{"formula": "Cu2MnGaS4", "sg": "I-42m", "xc": "r²SCAN", "rms thermal displacement of Cu atoms parallel to c at 298 K [Å]": 0.118, "rms thermal displacement of Cu atoms normal to the c axis at 298 K [Å]": 0.116, "rms thermal displacement of Mn atoms parallel to c at 298 K [Å]": 0.114, "rms thermal displacement of Mn atoms normal to the c axis at 298 K [Å]": 0.104, "rms thermal displacement of Ga atoms parallel to c at 298 K [Å]": 0.100, "rms thermal displacement of Ga atoms normal to the c axis at 298 K [Å]": 0.100}
{"formula": "CsTe2O6", "sg": "R-3m, #166", "xc": "r²SCAN", "rms thermal displacement of Cs atoms parallel to c at 298 K [Å]": 0.141, "rms thermal displacement of Cs atoms normal to the c axis at 298 K [Å]": 0.144, "rms thermal displacement of Te atoms parallel to c at 298 K [Å]": 0.062, "rms thermal displacement of Te atoms normal to the c axis at 298 K [Å]": 0.059, "rms thermal displacement of O atoms parallel to c at 298 K [Å]": 0.101, "rms thermal displacement of O atoms normal to the c axis at 298 K [Å]": 0.096}
{"formula": "CuS2O7", "sg": "P-1, #2", "xc": "r²SCAN", "u_rms(Cu) along a at 298 K [Å]": 0.115, "RMS atomic displacement (Cu, b axis, 298 K) [Å]": 0.110, "rms thermal displacement of Cu atoms parallel to c at 298 K [Å]": 0.108, "u_rms(S) along a at 298 K [Å]": 0.108, "RMS atomic displacement (S, b axis, 298 K) [Å]": 0.108, "rms thermal displacement of S atoms parallel to c at 298 K [Å]": 0.108}
{"formula": "Sr2Mn3(HPO4)2(PO4)2", "sg": "P21/c, #14", "xc": "r2SCAN+U", "u_rms(Sr) along a at 298 K [Å]": 0.096, "RMS atomic displacement (Sr, b axis, 298 K) [Å]": 0.102, "rms thermal displacement of Sr atoms parallel to c at 298 K [Å]": 0.099, "u_rms(Mn) along a at 298 K [Å]": 0.098, "RMS atomic displacement (Mn, b axis, 298 K) [Å]": 0.088, "rms thermal displacement of Mn atoms parallel to c at 298 K [Å]": 0.092}
{"formula": "orthorhombic Ba2SiO4", "xc": "r²SCAN", "u_rms(Ba) along a at 298 K [Å]": 0.082, "RMS atomic displacement (Ba, b axis, 298 K) [Å]": 0.098, "rms thermal displacement of Ba atoms parallel to c at 298 K [Å]": 0.096, "u_rms(Si) along a at 298 K [Å]": 0.071, "RMS atomic displacement (Si, b axis, 298 K) [Å]": 0.075, "rms thermal displacement of Si atoms parallel to c at 298 K [Å]": 0.074}
{"formula": "La2PN", "sg": "P2/c", "xc": "r²SCAN", "u_rms(N) along a at 298 K [Å]": 0.109, "RMS atomic displacement (N, b axis, 298 K) [Å]": 0.111, "rms thermal displacement of N atoms parallel to c at 298 K [Å]": 0.096}
{"formula": "YOs2Si2", "sg": "I4/mmm", "xc": "r²SCAN", "rms thermal displacement of Y atoms parallel to c at 298 K [Å]": 0.075, "rms thermal displacement of Y atoms normal to the c axis at 298 K [Å]": 0.076, "rms thermal displacement of Os atoms parallel to c at 298 K [Å]": 0.064, "rms thermal displacement of Os atoms normal to the c axis at 298 K [Å]": 0.053, "rms thermal displacement of Si atoms parallel to c at 298 K [Å]": 0.067, "rms thermal displacement of Si atoms normal to the c axis at 298 K [Å]": 0.063}
{"formula": "Zn2PtO4", "sg": "P4322, #95", "xc": "r²SCAN", "rms thermal displacement of Zn atoms parallel to c at 298 K [Å]": 0.077, "rms thermal displacement of Zn atoms normal to the c axis at 298 K [Å]": 0.076, "rms thermal displacement of Pt atoms parallel to c at 298 K [Å]": 0.053, "rms thermal displacement of Pt atoms normal to the c axis at 298 K [Å]": 0.053, "rms thermal displacement of O atoms parallel to c at 298 K [Å]": 0.073, "rms thermal displacement of O atoms normal to the c axis at 298 K [Å]": 0.073}
{"formula": "double perovskite Sr2YTaO6", "xc": "r²SCAN", "u_rms(Sr) along a at 298 K [Å]": 0.085, "RMS atomic displacement (Sr, b axis, 298 K) [Å]": 0.088, "rms thermal displacement of Sr atoms parallel to c at 298 K [Å]": 0.087, "u_rms(Y) along a at 298 K [Å]": 0.063, "RMS atomic displacement (Y, b axis, 298 K) [Å]": 0.062, "rms thermal displacement of Y atoms parallel to c at 298 K [Å]": 0.064}
{"formula": "Ca5Bi3F", "sg": "I4/mcm, #140", "xc": "r2SCAN+rVV10", "rms thermal displacement of Ca atoms parallel to c at 298 K [Å]": 0.116, "rms thermal displacement of Ca atoms normal to the c axis at 298 K [Å]": 0.119, "rms thermal displacement of Bi atoms parallel to c at 298 K [Å]": 0.108, "rms thermal displacement of Bi atoms normal to the c axis at 298 K [Å]": 0.101, "rms thermal displacement of F atoms parallel to c at 298 K [Å]": 0.096, "rms thermal displacement of F atoms normal to the c axis at 298 K [Å]": 0.113}
{"formula": "Zr3Ge", "sg": "P42/n, #86", "xc": "r²SCAN", "rms thermal displacement of Zr atoms parallel to c at 298 K [Å]": 0.080, "rms thermal displacement of Zr atoms normal to the c axis at 298 K [Å]": 0.075, "rms thermal displacement of Ge atoms parallel to c at 298 K [Å]": 0.072, "rms thermal displacement of Ge atoms normal to the c axis at 298 K [Å]": 0.073}
{"formula": "FrClF4", "sg": "C2/c", "xc": "r²SCAN", "u_rms(F) along a at 298 K [Å]": 0.220, "RMS atomic displacement (F, b axis, 298 K) [Å]": 0.241, "rms thermal displacement of F atoms parallel to c at 298 K [Å]": 0.266}
{"formula": "Ca4Nb2O9", "sg": "P21/c", "xc": "r²SCAN", "u_rms(O) along a at 298 K [Å]": 0.090, "RMS atomic displacement (O, b axis, 298 K) [Å]": 0.086, "rms thermal displacement of O atoms parallel to c at 298 K [Å]": 0.091}
{"formula": "CaMg3O4", "sg": "Pmmm", "xc": "r²SCAN", "u_rms(Ca) along a at 298 K [Å]": 0.061, "RMS atomic displacement (Ca, b axis, 298 K) [Å]": 0.057, "rms thermal displacement of Ca atoms parallel to c at 298 K [Å]": 0.061, "u_rms(Mg) along a at 298 K [Å]": 0.069, "RMS atomic displacement (Mg, b axis, 298 K) [Å]": 0.076, "rms thermal displacement of Mg atoms parallel to c at 298 K [Å]": 0.070}
{"formula": "Li2Ni3AsO8", "sg": "R-3, #148", "xc": "r2SCAN+U", "rms thermal displacement of O atoms parallel to c at 298 K [Å]": 0.068, "rms thermal displacement of O atoms normal to the c axis at 298 K [Å]": 0.069}
{"formula": "Ba3ErRu2O9", "sg": "P63/mmc", "xc": "r²SCAN", "rms thermal displacement of Ba atoms parallel to c at 298 K [Å]": 0.097, "rms thermal displacement of Ba atoms normal to the c axis at 298 K [Å]": 0.086, "rms thermal displacement of Er atoms parallel to c at 298 K [Å]": 0.057, "rms thermal displacement of Er atoms normal to the c axis at 298 K [Å]": 0.060, "rms thermal displacement of Ru atoms parallel to c at 298 K [Å]": 0.055, "rms thermal displacement of Ru atoms normal to the c axis at 298 K [Å]": 0.057}